Computed values

1. amorphous In-Zn oxide (In:Zn = 1:1), O atom (neighbours Zn at 1.90 Å (which has 4 O), In at 2.23 Å (6 O), In at 2.31 Å (5 O), In at 2.32 Å (6 O)), defect-free, quenched sample 4, 1 eV broadening, energy scale calibrated to ZnO's measured peak: r2SCAN with a full core hole (remark: such values missed their lab check; a learned potential made the glass) O K-edge absorption onset at a cross section of 0.25 Mb 531.26 eV, centre of gravity of the oxygen K-edge X-ray absorption spectrum over 528–548 eV 538.22 eV, 1st peak energy in O K-XANES (of 3 peaks) 533.0 eV, E_peak (O K-edge XAS, 2nd of 3 peaks) 537.9 eV, E_peak (O K-edge absorption, peak 3 of 3) 546.0 eV
2. a-InGaZnO (In:Ga:Zn = 3:1:2), O atom (neighbours Ga at 1.83 Å (which has 4 O), Zn at 1.98 Å (4 O), In at 2.16 Å (5 O), In at 2.57 Å (5 O); 3.87 Å from the defect) at an O vacancy (charge +2; the missing O was bonded to 3 In and 1 Zn; nearest metals Zn at 1.9 Å, In at 2.3 Å, In at 2.4 Å, In at 2.6 Å and In at 3.4 Å), 1 eV broadening applied, energy calibrant: measured ZnO peak: LAK with a full core hole on r2SCAN geometries (remark: such values missed their lab check; a learned potential made the glass; includes a lasting rearrangement of the glass) O K-edge absorption onset at a cross section of 0.25 Mb 531.86 eV, centre of gravity of the oxygen K-edge X-ray absorption spectrum over 528–548 eV 538.44 eV, 1st peak energy in O K-XANES (of 3 peaks) 534.7 eV, E_peak (O K-edge XAS, 2nd of 3 peaks) 537.6 eV, E_peak (O K-edge absorption, peak 3 of 3) 541.3 eV